O-site N dopant in low-density a-InGaZnO₄ (5.53 g/cc), O site, original bond lengths 1.90 Å (Ga) and 2.25, 2.25, 2.32 Å (In), Fermi energy at the CBM, relative to ½N₂ and ½O₂ by DD-PBE0 (remark: a learned potential made the glass; not checked against measurements, and a related check on crystals missed; a single hole may be bound too weakly; one site in one model) -> defect formation energy E^f[X^q] for q = 0 4.90 eV
gas-phase reaction Zr(NiPr2)4 → Zr(NiPr2)3 + NiPr2 by a collision-limit estimate on PBE0-D3(BJ) (remark: not checked against measurements; the functionals disagree widely) -> common logarithm of an upper bound on the high-pressure-limit rate constant in s⁻¹ at 200 °C -13.0, common logarithm of an upper bound on the high-pressure-limit rate constant in s⁻¹ at 300 °C -6.9, common logarithm of an upper bound on the high-pressure-limit rate constant in s⁻¹ at 400 °C -2.7
pristine NiAl (110) facet, C atom (bonded to 3 H and N; one of 3 alike) of intact adsorbed AlH3(NMe3), θ = 1.08 nm⁻² by r2SCAN ΔSCF on r2SCAN+rVV10 geometries (remark: not checked against measurements) -> initial-state part of the C 1s shift (relative to C bonded to 3 H and N in gaseous AlH3(NMe3), after adding the adsorbate-free surface's work function) 1.35 eV
bare RuAl(110), surface Ru atom (bonded to 6 Al and 4 Ru, and to Cl of the adsorbate; level with the adsorbate-free surface's top heavy atom; one of 4 alike) beside reacted PCl3 (split into P (on Al and Ru) and 3 × Cl (on Al and Ru)), coverage 1.00 per nm² by RPBE ΔSCF on r2SCAN+rVV10 geometries (remark: its lab check passed, but had no case like this; other products may be lower) -> Ru 3d5/2 relative binding energy (substrate line set to zero) -0.02 eV
gas-phase dissociation ZrEtCl → ZrCl + C2H5 by PBE0-D3(BJ)//ωB97X-D3(BJ) (remark: not checked against measurements; a ground state's spin is unsure) -> bond dissociation energy at 0 K 2.90 eV
otherwise H-terminated GaN(0001), reaction AlCH3(g) + NH2* → NH(AlH(CH3))* (insertion in a surface bond) at a surface Ga atom, 0.75 ML H coverage, H on an adjacent Ga, 1.05 nm² surface cell by RPBE//r2SCAN+rVV10 (remark: not checked against measurements; a higher saddle may lie on the way; the surface rearranged as it relaxed) -> E_a (relative to the adsorbed state) 1.90 eV, TS energy vs. separated reactants -1.11 eV, barrier for the reverse reaction 1.48 eV
an isolated pair of neutral Rb and Ir atoms, lowest electronic state found by scalar-relativistic r2SCAN -> HOMO energy at 1.4 Å -5.34 eV, HOMO energy at 1.5 Å -5.21 eV, HOMO energy at 1.6 Å -4.62 eV, HOMO energy at 1.8 Å -3.74 eV, HOMO energy at 2 Å -3.86 eV, HOMO energy at 2.2 Å -4.17 eV
amorphous multicomponent oxide with In, Ga and Zn cations in a mole ratio of 5:1:3, In atom (bonded to 6 O; 3.34 Å from the defect) at interstitial H (charge -1; as H on metal; nearest metals Zn at 1.7 Å, Zn at 1.8 Å, Zn at 1.9 Å, In at 3.3 Å and In at 3.3 Å) by LAK on r2SCAN geometries (remark: such values missed their lab check, which had only other elements; a learned potential made the glass; usually not the lowest form at this charge) -> C_Q (e²qQ/h) of ¹¹⁵In 131 MHz
ligand redistribution RuF₅(g) + AlH₃(g) → RuHF₄(g) + AlH₂F(g) by PBE0-D3(BJ)//ωB97X-D3(BJ) (remark: not checked against measurements) -> ΔH of reaction at 298 K -268.5 kJ mol⁻¹
TiSi [Pnma, #62], (110) face, outer planes as cut: Si/Ti/Ti/Si at depths of 0.0/0.4/0.9/1.3 Å, axes: 6.5 × 3.6 × 5.0 Å by optB88-vdW//rev-vdW-DF2 (remark: not checked against measurements) -> work function 4.50 eV
W(110) (clean surface), methoxo(methyl)bis(methylcyclopentadienyl)hafnium adsorbed on a full inhibitor layer of bis(dimethylamino)dimethylsilane (bound by SiMe2(NMe2)2 → SiC4H12N* + C2H6N*; 1.3 per nm²), less one molecule per cell,, lateral cell area 1.48 nm², under 10 Pa of gas by transition-state theory on optB88-vdW//r2SCAN+rVV10 (remark: not checked against measurements; with estimated vibrations) -> log10(θ) at adsorption-desorption equilibrium for the intact molecule, 250 °C, reactions ignored -2.6
reaction Si2H6* → SiH3SiH2* + H* on Si-terminated ZrSi2(021) (axes c < a < b) by optB88-vdW//rev-vdW-DF2 (remark: the same calculation in rev-vdW-DF2 missed its lab check; a pose with a barely broken bond is lower) -> activation barrier relative to the adsorbed reactant 0.16 eV
amorphous multicomponent oxide with In, Ga and Zn cations in a mole ratio of 5:1:6, O atom (bonded to 1 In and 2 Zn; to 2 In and 2 Zn without the defect; 3.41 Å from the defect) at interstitial H (charge -1; as H on metal; nearest metals Zn at 1.6 Å, Zn at 1.7 Å, In at 2.7 Å, In at 3.4 Å and Ga at 3.6 Å) by DFT (r2SCAN) (remark: such values missed their lab check; a learned potential made the glass; usually not the lowest form at this charge; includes a lasting rearrangement of the glass) -> ¹⁷O NMR quadrupolar coupling parameter C_Q 3.75 MHz, η (EFG) 0.68
Ce-substituted HfO₂ (monoclinic, P21/c) with a Ce cation fraction of 3.12%, cell and ions relaxed to zero stress, single Hf₃₁CeO₆₄ SQS cell by r2SCAN+rVV10 -> density ρ 10.070 g/cm3, effective polar vibrational mode frequency 342 cm^-1
interstitial La atom in amorphous hydrogenated silicon carbonitride, a-SiCN:H, containing 39 at.% H, defect charge +1, E_F at mid-gap, mean over cells (lowest-energy site in each) by DFT (r2SCAN) (remark: not checked against measurements; the glass is a bond-switching model) -> insertion energy relative to bulk La -0.88 eV, dissolution energy with respect to a free La atom -4.81 eV
gas-phase reaction [Lu(NH2)3]2 → 2 Lu(NH2)3 by a collision-limit estimate on PBE0-D3(BJ) (remark: not checked against measurements) -> common logarithm of an upper bound on the high-pressure-limit rate constant in s⁻¹ at 200 °C -9.7, common logarithm of an upper bound on the high-pressure-limit rate constant in s⁻¹ at 300 °C -4.5, common logarithm of an upper bound on the high-pressure-limit rate constant in s⁻¹ at 400 °C -0.8